First-principles data

According to r²SCAN+rVV10 with PBEsol's Born charges and ε∞, SrTiO3 with the perovskite structure ((001) film coherently strained by -0.5% in plane, I4cm, pseudocubic frame with a ≤ b, monodomain at 0 K and fixed strain) (remark: this method missed its lab check; functionals disagree over twofold along one direction; functionals disagree on whether it's polar; the cell is polar, so this may be a frozen ferroelectric's response; omits the quantum motion that keeps real SrTiO3 non-polar) has a mean static permittivity of 530, a static permittivity normal to the film of 202, a static permittivity along a of 700, a static permittivity along b of 700 and a static permittivity along c of 202.
At the HSE06 level, the tetragonal (P42/nmc) phase of ZrO2 doped with Er on 18.8% of cation sites, with 4.69% of the O sites vacant for charge compensation (zero pressure, one Zr26Er6O61 SQS) (remark: the same calculation in r2SCAN+rVV10 missed its lab check; the tetragonal cell is distorted, and is tetragonal only on average; nearer to cubic than to tetragonal) shows a mean static permittivity (at fixed strain) of 30.5, a lowest principal static permittivity (at fixed strain) of 28.0, a middle principal static permittivity (at fixed strain) of 30.6 and a highest principal static permittivity (at fixed strain) of 32.9.
According to LDA, La/Al co-doped SrTiO3 perovskite (1 La replacing Sr and 1 Al replacing Ti per 4 f.u.) (lowest-energy ordering identified, epitaxial (001) film strained biaxially by -2%, P2, axes apc ≤ bpc, single-domain state at T = 0 K, strain held fixed) (remark: the same calculation in r2SCAN+rVV10 missed its lab check; for one orientation of the dopants; omits the quantum motion that keeps real SrTiO3 non-polar) has a mean static permittivity of 63.2, a static permittivity normal to the film of 68.4, a static permittivity along a of 50.2, a static permittivity along b of 71.1 and a static permittivity along c of 68.4.
At the HSE06 level, monoclinic (P21/c) ZrO2 with Y on 12.5% of the cation sites and Mo on 6.25% of the cation sites (stress-free, one quasi-random Zr26Y4Mo2O64 cell) shows a mean static permittivity (at fixed strain) of 21.3, a lowest principal static permittivity (at fixed strain) of 16.6, a middle principal static permittivity (at fixed strain) of 22.3 and a highest principal static permittivity (at fixed strain) of 24.9.
According to HSE06, Al-doped m-Hf0.5Zr0.5O2 (P21/c), 12.5 cat% Al, with 3.12% compensating O vacancies (zero pressure, one Hf14Zr14Al4O62 SQS) has a mean static permittivity (at fixed strain) of 17.9, a lowest principal static permittivity (at fixed strain) of 15.3, a middle principal static permittivity (at fixed strain) of 19.0 and a highest principal static permittivity (at fixed strain) of 19.5.
At the PBEsol level, the tetragonal (P42/nmc) phase of HfO2 doped with Mg on 6.25% of cation sites, with 3.12% of the O sites vacant for charge compensation (εxx = εyy = +2% referred to the polar phase's (111) plane, this phase's own lowest-energy orientation, one SQS realization, Hf30Mg2O62) (remark: the same calculation in r2SCAN+rVV10 missed its lab check; the tetragonal cell is distorted, and is tetragonal only on average) shows a mean static permittivity (at fixed strain) of 29.1, a static permittivity normal to the film (at fixed strain, with its fourfold axis at about 55° to the film's normal) of 24.3, a lowest principal static permittivity (at fixed strain) of 20.5, a middle principal static permittivity (at fixed strain) of 30.3 and a highest principal static permittivity (at fixed strain) of 36.4.
At the LDA level, ZrO2 (Pca2₁) doped with Sn at 12.5% of the cation sublattice (zero pressure, one Zr28Sn4O64 SQS) shows a mean static permittivity (at fixed strain) of 24.3, a static permittivity along the long axis a (at fixed strain) of 20.4, a static permittivity along b (at fixed strain) of 25.8 and a static permittivity along the polar axis c (at fixed strain) of 26.6.
According to r2SCAN, polar o-Hf0.5Zr0.5O2 with 9.38% of the cations replaced by Pb and 4.69% of the O sites left vacant as compensation (zero pressure, one Zr15Hf14Pb3O61 SQS) has a mean static permittivity (at fixed strain) of 26.8, a static permittivity along the long axis a (at fixed strain) of 22.9, a static permittivity along b (at fixed strain) of 25.8 and a static permittivity along the polar axis c (at fixed strain) of 31.8.